Simulation summary

At the DFT-r2SCAN level, IrPt$_{3}$Sb$_{8}$ (space group R$\bar{3}$) shows an a-axis lattice constant of 9.163 Å and a c-axis length of 11.28 Å.

According to DFT-r2SCAN, Ba$_{2}$GaPt (space group R3m) has an a-axis lattice constant of 4.517 Å and a c-axis length of 26.55 Å.

According to DFT-r2SCAN, NbO$_{6}$Pb$_{2}$Ti (space group P4/mmm) has an a-axis lattice constant of 4.004 Å, a c-axis length of 8.003 Å, a density of 8.429 g/cc, an average distance from each atom to its closest neighbor of 2.142 Å and an avg. distance from Pb to its 12 NNs of 2.833 Å.

At the DFT-r2SCAN level, Hf$_{4}$N$_{4}$Zr (space group I4/m) shows an a-axis lattice constant of 7.200 Å and a c-axis length of 4.507 Å.

At the DFT-r2SCAN level, CoCrGe (space group Cmcm) shows an a-axis lattice constant of 4.051 Å, a cell parameter along the b axis of 7.019 Å, a c-axis length of 5.312 Å, a density of 8.072 g/cc, an average distance from each atom to its closest neighbor of 2.445 Å and an avg. distance from Cr to its 14 NNs of 2.685 Å.

At the DFT-r2SCAN level, Hg substituting for Al (Hg$_{\mathrm{Al}}$) in AlCNbW (space group P$\bar{3}$m1) (sublattice concentration 1/8) shows an a-axis lattice constant of 3.063 Å, a c-axis length of 13.79 Å, a ⟨d⟩ from the doped site to its 12 NNs of 2.974 Å and a ΔV/V (per-atom volumes) of 1.126 %.

At the DFT-r2SCAN level, Se substituting for P in In4PAs2Sb (space group P-4m2) (1 in 4) shows an a-axis lattice constant of 4.403 Å, a c-axis length of 12.34 Å, a ⟨d⟩ from the doped site to its 4 NNs of 2.771 Å and a ΔV/V (per-atom volumes) of 1.851 %.

According to DFT-r2SCAN, AlFe$_{8}$Ti$_{3}$ (space group P3m1) (remark: doubtful) has an a-axis lattice constant of 4.815 Å and a c-axis length of 7.821 Å.

According to DFT-r2SCAN, Ir substituting for Rh (Ir$_{\mathrm{Rh}}$) in Al$_{3}$Mg$_{2}$Rh (space group R$\bar{3}$m) (12.5% Ir-doped) has an a-axis lattice constant of 5.272 Å, a c-axis length of 12.44 Å, a ⟨d⟩ from the doped site to its 6 NNs of 2.576 Å and a ΔV/V (per-atom volumes) of -0.039 %.

At the DFT-r2SCAN level, Ta substituting for Ti (site 2 of 2) in TiSi3C4 (space group P3m1) (25% Ta) shows an a-axis lattice constant of 3.130 Å, a c-axis length of 20.88 Å, a ⟨d⟩ from the doped site to its 4 NNs of 2.046 Å and a ΔV/V (per-atom volumes) of 0.769 %.

According to DFT-r2SCAN, Sn substituting for Ge (Sn$_{\mathrm{Ge}}$) in GeIn$_{4}$S$_{3}$ (space group Pmmn) (sublattice concentration 1/4) has an a-axis lattice constant of 5.642 Å, a cell parameter along the b axis of 8.739 Å, a c-axis length of 8.620 Å, a ⟨d⟩ from the doped site to its 5 NNs of 2.855 Å and a ΔV/V (per-atom volumes) of 1.411 %.

At the DFT-r2SCAN level, Zn substituting for Al (Zn$_{\mathrm{Al}}$) in AlIr$_{2}$SrTa (space group I$\bar{4}$m2) (sublattice concentration 1/5) shows an a-axis lattice constant of 4.230 Å, a c-axis length of 11.22 Å, a ⟨d⟩ from the doped site to its 4 NNs of 2.638 Å and a ΔV/V (per-atom volumes) of -0.242 %.